Calculated properties

Compound; Space group; Case; Method; Remark; Workfunction [eV]
tetragonal Ni5Rh4Cr4(110) surface; I4/m; 19.4 Å thick; r2SCAN+rVV10; -; 4.31
orthorhombic Al2IrLa(001) surface; Cmcm; 3.7 Å thick; DFT-PBEsol; -; 3.59
AuPdSb2; -; (10-10)-oriented slab, ca. 15 Å thick, outermost antimony exchanged for bismuth; DFT-HSE06; -; 4.15
tetragonal Zn4Pt2Sr(100) surface; P42/mnm; 11.5 Å thick; HISS; -; 3.93
monoclinic Al6NiCo5(100) surface; P2/m; 12.0 Å thick; DFT-PBEsol; -; 4.91
AlZn2Y2; -; (100)-oriented slab, thickness t ≈ 10 Å (ordered-cell indices), La substitution at the outermost Y sites; DFT-r2SCAN; -; 2.56
TaRh2; Pnma; (001) surface, 8.2 Å film; DFT-r2SCAN; -; 4.20
IrTa; -; (101)-oriented slab, thickness ≈ 11 Å, indexed as {210} in the underlying cubic cell, Rh substituted for the outermost Ir; DFT-HSE06; -; 4.44
Sc5BiTe4; Immm; (010) surface, 8.8 Å film; DFT-PBEsol; -; 3.38
ScNb2Si2; P4/mbm; (100) surface, 13.7 Å film; DFT-r2SCAN; -; 3.84
tetragonal CoIr8(100) surface; I4/mmm; 8.0 Å thick; DFT (LDA); -; 4.91
Cr4Al; -; (110) film, about 9 Å thick ({310} on the underlying cubic axes), with Mn for the outermost Cr; DFT-PBEsol; doubtful; 4.46
tetragonal NiNbSi(100) surface; P4/nmm; 3.5 Å thick; r2SCAN+rVV10; -; 4.35
B2 RuV(110) surface; -; 6.3 Å thick; DFT-HSE06; doubtful; 4.77
orthorhombic Ga2La5(100) surface; Ibam; 7.9 Å thick; DFT-r2SCAN; -; 3.42
tetragonal GaZnAu2Sr(100) surface; I-4m2; 8.6 Å thick; DFT-PBEsol; -; 3.61